First-principles data

With r²SCAN+rVV10, we obtain for Te2SO7 in Pmn21, orthorhombic an electron mass within layers of 1.6 m_e, an electron density of states mass of 3.0 m_e, an effective density of conduction states at 300 K of 1.3e+20 per cm³, a distance to the next conduction band of 0.00 eV, a hole mass of 2.3 m_e and a hole mass within layers of 1.7 m_e. Calculations on B2 RuGa with r²SCAN yield a colour CIELAB (L*) of 63, a colour CIELAB (a*) of -3, a colour CIELAB (b*) of -16 and a colour CIELAB (C*) of 17. With HSE, we obtain for Ba2PmBiO6 in C2/m (remark: 4f levels left out) a calculated least direct gap of 3.66 eV, a calculated band gap with spin-orbit coupling of 3.57 eV and a calculated least direct gap with spin-orbit coupling of 3.68 eV. Calculations on Co2RhAl3 in P4/mmm, tetragonal with r²SCAN yield a plasma frequency of 4.05 eV, a rms Fermi velocity of 6.01 ×10⁵ m/s, a resistivity times mean free path of 19.2 ×10⁻¹⁶ Ω m², a lowest plasma frequency of 3.13 eV, a highest plasma frequency of 4.44 eV and a resistivity times mean free path along best axis of 15.2 ×10⁻¹⁶ Ω m². Calculations on MoAl3 in C2/m, monoclinic with r²SCAN yield a shear modulus of 108 GPa, a Young's modulus of 260 GPa, a Poisson ratio of 0.21, a density of 4.91 g/cm³, a hydrostatic bulk modulus of 147 GPa and a universal anisotropy index of 0.32. Calculations on Zr4SnSiC2 in P-6m2, hexagonal with r²SCAN yield an electrons per atom (filled shells, Zr 4d) of 3.0, an electrons per atom (filled shells, Sn 5s) of 1.4, a band centre from the Fermi level (filled shells, Sn 5s) of -7.60 eV, an electrons per atom (filled shells, Sn 5p) of 2.8, a band centre from the Fermi level (filled shells, Sn 5p) of -2.97 eV and an electrons per atom (filled shells, Si 3p) of 2.8. Calculations on Co3TeO8 in P63mc, hexagonal with r²SCAN+U yield an electrons per atom (filled shells, Co 3d) of 7.1, a band centre from the valence band top (filled shells, Co 3d) of -2.42 eV, an electrons per atom (filled shells, Te 5s) of 0.8, a band centre from the valence band top (filled shells, Te 5s) of -10.13 eV, an electrons per atom (filled shells, Te 5p) of 1.3 and a band centre from the valence band top (filled shells, Te 5p) of -6.12 eV. Calculations on Li2FeP2O7 in P21 with r²SCAN+U shifted to the HSE06 gap yield an onset of direct absorption at 1 per μm of 5.71 eV, a calculated onset above band gap of 1.53 eV, an onset of direct absorption at 10 per μm of 6.63 eV, a direct absorption at 589 nm of 0.00 per μm and an efficiency of an ideal solar cell 0.5 μm thick by direct absorption of 0.0 %. With r²SCAN, we obtain for ScHf3As4 in I4/mmm, tetragonal a band centre from the Fermi level (filled shells, As 4p) of -4.21 eV. With r²SCAN, we obtain for Ba4GaSbO8 in Cmmm a hole mass (along a) of 2.4 m_e, a hole mass (along c) of 2.6 m_e and a hole mass (along b) of 3.5 m_e. Calculations on Cs2GeSe3 in C2/m, monoclinic with r²SCAN+rVV10 yield a nearest neighbours (Ge–Se) of 2.30 Å and a nearest neighbours (Cs–Se) of 3.51 Å. With r²SCAN, we obtain for La15GdO24 in C2 an electrons per atom (filled shells, Gd 4f) of 7.1, a band centre from the valence band top (filled shells, Gd 4f) of -1.99 eV, an electrons per atom (filled shells, O 2p) of 4.8 and a band centre from the valence band top (filled shells, O 2p) of -1.10 eV.